Simulation summary

Crystal & Space group & Case & Method & Remark & Net p spin on the atom (in its PAW sphere) [electrons] \\
\hline
hexagonal La₂O₃ & P3̄m1, No. 164 & (Si_La + Y_La) complex, charge 0, spin 1/2, about Cs symmetry, nucleus: O with 1 Y at 2.19 Å and 3 La at 2.35 to 2.43 Å, 2.19 Å from the atom with the most spin, mean of 2 alike & HSE06 hybrid DFT & this charge is never the stable one & 0.019 \\
sapphire (Al₂O₃) & - & (Hf_Al + N_O) complex, charge +1, spin 1/2, about C1 symmetry, nucleus: O with 3 Al at 1.85 to 2.02 Å and 1 Hf at 1.97 Å, 4.06 Å from the atom with the most spin & HSE06 hybrid DFT & - & 0.014 \\
wurtzite AlN & P6₃mc, No. 186 & (Zr_Al + V_N) complex, charge +1, spin 1/2, about Cs symmetry, nucleus: N with 4 Al at 1.88 to 1.89 Å, 3.7 Å from the atom with the most spin, mean of 2 alike & HSE06 hybrid DFT & - & 0.018 \\
cassiterite (SnO₂) & - & (In_Sn + In_Sn) complex, charge +1, spin 3/2, about C1 symmetry, nucleus: O with 2 Sn at 2.16 to 2.18 Å and 1 In at 2.30 Å, 3.37 Å from the atom with the most spin & HSE06 hybrid DFT & a lower, rearranged state exists; a state with opposed spins is lower; the ground state is unsure & 0.716 \\
α-GaN & - & point defect Au_Ga, charge 0, spin 1, about Cs symmetry, nucleus: N with 3 Ga at 1.93 to 1.95 Å and 1 Au at 2.20 Å, 2.2 Å from the atom with the most spin, mean of 2 alike & HSE06 hybrid DFT & the ground state is unsure & 0.284 \\
baddeleyite-type HfO₂ & - & (Lu_Hf + Sc_Hf) complex, charge -1, spin 1/2, about C1 symmetry, nucleus: O with 1 Sc at 2.10 Å, 1 Hf at 2.20 Å and 1 Lu at 2.24 Å, with the most spin & HSE06 hybrid DFT & this charge is never the stable one & 0.668 \\
beta-Si₃N₄ & - & (C_Si + Hf_Si) complex, charge -1, spin 1/2, about Cs symmetry, nucleus: N with 3 Si at 1.73 to 1.75 Å, 3.84 Å from the atom with the most spin, mean of 2 alike & HSE06 hybrid DFT & - & 0.004 \\
monoclinic ZrO₂ & - & point defect Mo_Zr, charge -1, spin 3/2, about C1 symmetry, nucleus: O with 2 Zr at 2.00 to 2.13 Å and 1 Mo at 2.03 Å, 2.03 Å from the atom with the most spin & HSE06 hybrid DFT & - & 0.019 \\